First-principles data

A neutral phosphorus-on-gallium antisite (next to 2 P and 2 Sb) in rhombohedral Ga<sub>8</sub>P<sub>5</sub>Sb<sub>3</sub> (space group R3) (32-atom supercell, elemental reference states) was studied in PET-OMat-S (machine-learned potential), where its formation energy equals 1.19 eV.
A neutral Zr vacancy (next to 6 N) in Zr8Ge2C3N3 (space group P-3m1) (48-atom cell, from the pure elements) was studied in optB86b-vdW (remark: doubtful: it includes the strain energy of another functional's geometry), where its formation energy equals 3.72 eV.
Within HSE06, a neutral nitrogen interstitial in tetragonal GaPt<sub>6</sub>Hf (space group P4/mmm) (32-atom supercell, elemental reference states) (remark: doubtful: it includes the strain energy of another functional's geometry) is found to have a formation energy of 3.09 eV.
Within PET-OMat-S (machine-learned potential), a neutral silver monovacancy in tetragonal AgLaOSe (space group P4/nmm) (32-atom supercell, elemental reference states) is found to have a formation energy of 0.16 eV.
Within optB88-vdW, a neutral selenium-on-sulfur antisite (site 3 of 3) in trigonal MoTaS<sub>3</sub>Se (space group P-3m1) (36-atom supercell, elemental reference states) (remark: doubtful: it includes the strain energy of another functional's geometry) is found to have a formation energy of 0.87 eV.
A neutral platinum monovacancy in rhombohedral PtRu (space group R-3m) (Pt-rich limit, 32-atom supercell) was studied in PET-OMat-S (machine-learned potential), where its formation energy equals 1.61 eV.
A neutral cobalt monovacancy (12-fold site) in tetragonal Co<sub>9</sub>B<sub>2</sub>Si<sub>4</sub> (space group I-42m) (30-atom supercell, elemental reference states) was studied in r2SCAN+rVV10 (remark: doubtful: it includes the strain energy of another functional's geometry), where its formation energy equals 1.62 eV.
Within r2SCAN, a neutral barium monovacancy in rhombohedral SrBaNCl (space group R3m) (28-atom supercell, elemental reference states) is found to have a formation energy of 3.88 eV.
Within vdW-DF-cx, a neutral germanium-on-iron antisite (site 2 of 2) in hexagonal AlFe<sub>6</sub>Ge (space group P-6m2) (24-atom supercell, elemental reference states) (remark: doubtful: it includes the strain energy of another functional's geometry) is found to have a formation energy of 0.61 eV.
A neutral As vacancy (next to 1 Al and 3 Ga) in Ga2AlNAs2 (space group Cm) (36-atom cell, from the pure elements) was studied in PET-OMat-S (machine-learned potential), where its formation energy equals 2.51 eV.
Within r2SCAN+D3(BJ), a neutral H interstitial in Y4InSe3 (space group I4/mmm) (32-atom cell, from the pure elements) is found to have a formation energy of 0.19 eV.
A neutral aluminum monovacancy in cubic AlIn<sub>7</sub> (space group Fm-3m) (Al-rich limit, 32-atom supercell) was studied in PBEsol (remark: doubtful), where its formation energy equals -0.29 eV.
Within r2SCAN+rVV10, a neutral Mn vacancy in Sr3Mn2O7 (space group I4/mmm) (48-atom cell, from the pure elements) (remark: not the ground state; doubtful: it includes the strain energy of another functional's geometry) is found to have a formation energy of 10.00 eV.
Within r2SCAN, a neutral magnesium-on-zirconium antisite in cubic Cu<sub>4</sub>ZrMg (space group F-43m) (24-atom supercell, elemental reference states) is found to have a formation energy of 0.10 eV.
Within PET-OMat-S (machine-learned potential), a neutral rhodium monovacancy in perovskite-type Rh<sub>3</sub>ScB (35-atom supercell, elemental reference states) is found to have a formation energy of 1.40 eV.
A neutral hafnium monovacancy (14-fold site) in trigonal FeHf<sub>6</sub>Ge<sub>2</sub> (space group P31m) (27-atom supercell, elemental reference states) was studied in PET-OMat-S (machine-learned potential), where its formation energy equals 2.23 eV.